Calculated properties

ZnO, Ge_Zn defect, q = +2, n_def = 1 × 10²⁰ cm⁻³, no scattering by free carriers by PBEsol (partly with r2SCAN force constants) + T-matrix and Boltzmann transport (remark: the same calculation in r2SCAN missed its lab check on dopants that give free carriers; the longest shear waves are probably too slow) => average defect scattering rate of 0.5 THz phonons from mass contrast alone 0.00016 ns⁻¹, average defect scattering rate of 1 THz phonons from mass contrast alone 0.0025 ns⁻¹
SiPh(OMe)3 adsorbed on hydroxylated α-Al2O3(0001), with 15.3 bridging OH per nm², molecular adsorption, coverage 0.73 nm⁻² by r2SCAN+rVV10 => surface deformation energy 0.08 eV, distortion energy of the adsorbate, E_dist,ads 0.07 eV, interaction term of the adsorption energy, with adsorbate and surface in their deformed geometries -1.28 eV, ΔE_c,nl on adsorption (nonlocal dispersion term) -0.65 eV
zircon (ZrSiO4), H_O defect by DFT-HSE06 (remark: the carriers may be the host's own; the host's gap may be too narrow; this method missed its lab check) => (+1/-1) defect level above the top of the valence band 5.42 eV, (+1/-1) defect level below the bottom of the conduction band 1.03 eV
amorphous multicomponent oxide with In, Ga and Zn cations in a mole ratio of 1:2:1, O atom (neighbours In at 2.07 Å (which has 6 O), In at 2.09 Å (6 O), In at 2.12 Å (5 O)), undefected host, quenched structure no. 1 by LAK ΔSCF on r2SCAN geometries (remark: not checked against measurements; a learned potential made the glass) => ΔBE(O 1s) relative to the O mean in the defect-free film -0.84 eV